reaction CCCHCHCC* → CHCHCC* + C2* on Si/Ti-terminated C54-TiSi2(131) (axes a < b < c) by optB88-vdW//rev-vdW-DF2 (remark: the same calculation in rev-vdW-DF2 missed its lab check; the saddle has no imaginary mode on a rigid slab; a much lower path may exist; the saddle is mainly another motion than the bond's breaking) => transition-state energy relative to the adsorbed reactant 1.69 eV
reaction BC* → B* + C* on Ni/Si-terminated NiSi(111) by RPBE//rev-vdW-DF2 => transition-state energy relative to the adsorbed reactant 1.20 eV
reaction NiF* → Ni* + F* on Ni-terminated δ-Ni2Si(100) (axes b < a < c) by RPBE//rev-vdW-DF2 (remark: the saddle is mainly another motion than the bond's breaking) => transition-state energy relative to the adsorbed reactant 0.12 eV
Nb(CH₃O)* → Nb* + CH₃O* step on silicon-terminated NbSi₂(101̄2) by rev-vdW-DF2 (remark: this method missed its lab check; the surface itself rearranges; a much lower path may exist; an earlier saddle may be higher) => transition-state energy relative to the adsorbed reactant 1.21 eV
SiF₂CH₃_ads → SiFCH₃_ads + F_ads on silicon-terminated TaSi₂(101̄2) by optB88-vdW//rev-vdW-DF2 (remark: the same calculation in rev-vdW-DF2 missed its lab check; the saddle has no imaginary mode on a rigid slab; the top lies below the separated reactants or products) => transition-state energy relative to the adsorbed reactant 0.21 eV
decomposition of surface-bound CH₃NHC to surface-bound CH₃NC and hydrogen adatom on Rh(111) by optB88-vdW//rev-vdW-DF2 (remark: the same calculation in rev-vdW-DF2 missed its lab check) => transition-state energy relative to the adsorbed reactant 1.34 eV
reaction H2* → 2 H* on Si-terminated CoSi2(111) precovered with 2.0 Co(Cp) per nm², 1.49 nm² cell by RPBE//rev-vdW-DF2 => transition-state energy relative to the adsorbed reactant 1.11 eV, reverse Ea relative to isolated adsorbed products 1.38 eV, Ea,app (from the gas-phase reactant) 1.13 eV
Ir–PF₃ bond cleavage in adsorbed Ir(PF₃), giving Ir* + PF₃*, on Ir(111) by RPBE//rev-vdW-DF2 => transition-state energy relative to the adsorbed reactant 0.82 eV
decomposition of surface-bound CH₃C(CH₂)CC(CH₂)CH₃ to surface-bound CH₃C(CH)CC(CH₂)CH₃ and hydrogen adatom on Ru(101̄1) by rev-vdW-DF2 (remark: this method missed its lab check) => transition-state energy relative to the adsorbed reactant 0.24 eV
the reaction C2H5* → C2H4* + H* on Al-terminated Al3Ta(110) by rev-vdW-DF2 (remark: this method missed its lab check) => transition-state energy relative to the adsorbed reactant 1.28 eV
decomposition of surface-bound MoO₂Cl to surface-bound MoO₂ and chlorine adatom on Mo(111) by optB88-vdW//rev-vdW-DF2 (remark: the same calculation in rev-vdW-DF2 missed its lab check) => transition-state energy relative to the adsorbed reactant 0.22 eV
reaction Ni(CH2CHCH2)(Cp)* → Ni(Cp)* + CH2CHCH2* on Al/Ni-terminated NiAl(110) precovered with 2.1 CH2CHCH2 per nm², 0.94 nm² cell by r2SCAN+rVV10//rev-vdW-DF2 (remark: the same calculation in rev-vdW-DF2 missed its lab check on clean surfaces' barriers; DFT didn't follow the whole path) => transition-state energy relative to the adsorbed reactant 1.00 eV, Ea,app (from the gas-phase reactant) 0.22 eV
decomposition of chemisorbed or physisorbed OSiO to surface-bound SiO and O on Al/Rh-terminated RhAl(110) by r2SCAN+rVV10//rev-vdW-DF2 (remark: the same calculation in rev-vdW-DF2 missed its lab check) => transition-state energy relative to the adsorbed reactant 0.98 eV
reaction Al(CH3)3* → Al(CH3)2* + CH3* on Al-terminated θ-CuAl2(001) precovered with 2.2 hfac per nm², 1.83 nm² cell, hfac: hexafluoroacetylacetonate by rev-vdW-DF2 (remark: this method missed its lab check on clean surfaces' barriers; the layer rearranges into a lower form than its reference; the surface itself rearranges; counts from the reactant's rearranged layer; the search may have missed a lower arrangement of the layer) => transition-state energy relative to the adsorbed reactant 0.55 eV
dissociation of Al(acac)* into Al* and acac* on Cu(111), acac: acetylacetonate by RPBE//rev-vdW-DF2 => transition-state energy relative to the adsorbed reactant 2.90 eV
the reaction SiH2I* → SiH2* + I* on Si-terminated IrSi(011) (axes b < a < c) by RPBE//rev-vdW-DF2 => transition-state energy relative to the adsorbed reactant 0.13 eV
decomposition of chemisorbed or physisorbed CH₃CH(CH₃)NHCCH to surface-bound CH₃CH(CH₃)NCCH and H on Co/Si-terminated CoSi(100) by optB88-vdW//rev-vdW-DF2 (remark: the same calculation in rev-vdW-DF2 missed its lab check) => transition-state energy relative to the adsorbed reactant 0.86 eV, Ea,app (from the gas-phase reactant) -1.97 eV
reaction acac* → CH3C(O)CHC(CH2)O* + H* on Si-terminated PtSi(011) (axes b < a < c), acac: acetylacetonate by r2SCAN+rVV10//rev-vdW-DF2 (remark: the same calculation in rev-vdW-DF2 missed its lab check) => transition-state energy relative to the adsorbed reactant 0.37 eV
decomposition of surface-bound CH₃C(CH₂)CH₃ to surface-bound CH₃C(CH₂)CH₂ and hydrogen adatom on W(110) by rev-vdW-DF2 (remark: this method missed its lab check) => transition-state energy relative to the adsorbed reactant 0.51 eV, Ea,app (from the gas-phase reactant) -1.19 eV
reaction dmbd* → CH3C(CH2)C(CH2)CH2* + H* on Al-terminated RuAl(100), dmbd: 2,3-dimethylbutadiene by rev-vdW-DF2 (remark: this method missed its lab check) => transition-state energy relative to the adsorbed reactant 1.35 eV, Ea,app (from the gas-phase reactant) -0.65 eV
the reaction CH2N* → CH2* + N* on Ni(111) by optB88-vdW//rev-vdW-DF2 (remark: the same calculation in rev-vdW-DF2 missed its lab check) => transition-state energy relative to the adsorbed reactant 1.51 eV
reaction Mo(N(CH3)2)2N* → Mo(N(CH3)2)N* + N(CH3)2* on Mo/N-terminated β-Mo2N(001) by optB88-vdW//rev-vdW-DF2 (remark: the same calculation in rev-vdW-DF2 missed its lab check) => transition-state energy relative to the adsorbed reactant 1.53 eV
CH₃C* → CH₃* + C* step on the tetragonal WSi₂(112) surface with Si termination by r2SCAN+rVV10//rev-vdW-DF2 (remark: the same calculation in rev-vdW-DF2 missed its lab check) => transition-state energy relative to the adsorbed reactant 2.45 eV
O–P bond scission in PO* to give O* and P* on Al-terminated γ-TiAl(110) by rev-vdW-DF2 (remark: this method missed its lab check) => transition-state energy relative to the adsorbed reactant 0.03 eV
Al(CH₂CHCH₂)(CH₃)* → Al(CH₂CHCH₂)* + CH₃* on Al/Co-terminated CoAl(110) by rev-vdW-DF2 (remark: this method missed its lab check) => transition-state energy relative to the adsorbed reactant 0.85 eV
SiH₂I₂(ads) → SiHI₂(ads) + H(ads) on Si-terminated RhSi(011) (MnP type, axes b < a < c) by rev-vdW-DF2 (remark: this method missed its lab check; it probably has a faster way to split; the saddle is mainly another motion than the bond's breaking) => transition-state energy relative to the adsorbed reactant 0.04 eV, Ea,app (from the gas-phase reactant) -0.73 eV
reaction Zn(iPr-amd)(C2H5)* → Zn(C2H5)* + iPr-amd* on Co(0001), iPr-amd: N,N'-diisopropylacetamidinate by rev-vdW-DF2 (remark: this method missed its lab check) => transition-state energy relative to the adsorbed reactant 0.09 eV, Ea,app (from the gas-phase reactant) -2.13 eV
SiF₂N(CH₃)₂* → N(CH₃)₂* + SiF₂* on Si-terminated Mo₃Si(110) by rev-vdW-DF2 (remark: this method missed its lab check) => transition-state energy relative to the adsorbed reactant 0.92 eV